When the (100) surface of Al<sub>3</sub>PAs<sub>2</sub> (I-4m2) (film 7.9 angstroms in thickness) is calculated with HSE06, the calculated smallest direct gap is 2.358 eV. When the (100) surface of PtNiGeSi (Pmn2<sub>1</sub>) (film 3.5 angstroms in thickness) is calculated with PBEsol, the density of states within about 0.2 eV of the Fermi energy is 0.601 states/eV per atom. We ran r2SCAN on Ta<sub>Zr</sub> in ZrAl<sub>3</sub> (C2/m) (on 1 of 8 sublattice sites) and found that its a is 5.628 Å, its cell length b is 5.628 Å, its c is 9.026 Å, its average distance from the dopant site to its 12 nearest neighbors is 2.862 Å and its volume change per atom is -1.300 %. We ran PBEsol on the (11-20) surface of Cd<sub>5</sub>STe<sub>4</sub> (R3m) (film 6.8 angstroms in thickness) and found that its ⟨d<sub>NN</sub>⟩ is 2.688 Å, its film thickness (nucleus to nucleus) is 5.048 Å and its separation of the closest pair of atoms is 2.463 Å. We ran PW91 on the (100) surface of Mg<sub>4</sub>CdS<sub>5</sub> (I-4m2) (film 8.1 angstroms in thickness) (remark: doubtful: it includes the strain energy of another functional's geometry) and found that its γ<sub>surf</sub> is 0.6 J m⁻². We ran LDA on Ga<sub>6</sub>AsP<sub>2</sub>Sb<sub>3</sub> (P31m) (remark: doubtful: it includes the strain energy of another functional's geometry) and found that its enthalpy of formation is -0.2 eV atom⁻¹. We ran PBEsol on the (010) surface of TiIrO<sub>4</sub> (Cmmm) (film 6.5 angstroms in thickness) and found that its WF is 6.0 eV. In experiments on WO3 (hexagonal, P6/mmm), the optical gap is 3.17 eV (nanostructure, hydrothermal nanosheet film grown with 20% ethanol, UV-Vis Tauc plot). When the (11-20) surface of hexagonal WO<sub>3</sub> (P6/mmm) (film 5.0 angstroms in thickness) is calculated with r2SCAN, the calculated E<sub>gap</sub> is 0.0 eV. When the (010) surface of MnPd<sub>4</sub>Zn (P2<sub>1</sub>/m) (film 4.1 angstroms in thickness) is calculated with MACE-MPA-0 (machine-learned potential) (remark: not the ground state), the γ<sub>surf</sub> is 1.3 J m⁻². When Cu2InAlO4 (C2/m) is calculated with PBEsol (remark: doubtful), the hole conductivity effective mass (directional harmonic mean) is 2.958 m₀. When the (10-10) surface of WN (P6<sub>3</sub>/mmc) (film 9.8 angstroms in thickness) is calculated with PBE (remark: doubtful: it includes the strain energy of another functional's geometry), the γ<sub>surf</sub> is 2.0 J m⁻². We ran r²SCAN+rVV10 on Se<sub>Te</sub> in SnSiTe (P4/nmm) (on 1 of 8 sublattice sites) and found that its a is 3.715 Å, its c is 10.74 Å, its average distance from the dopant site to its 4 nearest neighbors is 2.850 Å and its volume change per atom is -1.179 %.